First-principles data

A surface N atom (bonded to 2 Si, and to Si of the adsorbate; 0.1 Å below the adsorbate-free surface's top heavy atom) beside reacted SiMe3(NMe2) (split into C4H11NSi (on N and Si), H (on N) and CH3 (on Si)) on β-Si₃N₄ (0001) surface without adsorbates (areal coverage of 0.67 per square nanometer) was studied in r²SCAN on r²SCAN+rVV10 geometries (remark: the surface is metastable, as it has a lower form; other products may be lower), where its Bader effective charge of nitrogen in the ground state equals -2.28 e and its Bader atomic charge q(N) in the core-hole final state, hole charge counted equals -1.71 e.
Within r²SCAN on r²SCAN+rVV10 geometries, a surface N atom (bonded to 3 Al, and to Si of the adsorbate; 0.2 Å above the adsorbate-free surface's top heavy atom) beside the adsorbed product of the step SiMe3(NMe2) → SiMe3* + NMe2* on bare AlN(101̄0) surface (areal coverage of 1.08 per square nanometer) (remark: the product may have lower forms) is found to have a Bader effective charge of nitrogen in the ground state of -2.38 e and a Bader atomic charge q(N) in the core-hole final state, hole charge counted of -1.78 e.
Within r²SCAN on r²SCAN+rVV10 geometries, an N atom (in C4H13N2OSn; bonded to 2 C and Sn; one of 2 alike) of the adsorbed product of the step O-Sn(NMe2)3* + H2O → O-Sn(NMe2)2(OH)* + HNMe2 (earlier: Sn(NMe2)4 binds at O-H and loses NMe2 as HNMe2) on α-cristobalite SiO₂(101) slab with single (Q3) silanols at a coverage of 4.9 nm⁻² (areal coverage of 0.61 per square nanometer) (remark: the product may have lower forms) is found to have a Bader effective charge of nitrogen in the ground state of -1.25 e, a Bader atomic charge q(N) in the core-hole final state, hole charge counted of -1.16 e, a Bader electron gain ΔN of the adsorbate in response to core ionization (overestimates the transferred charge) of 0.12 and a range of initial-state N 1s core-level shifts among like atoms (max − min) of 0.33 eV.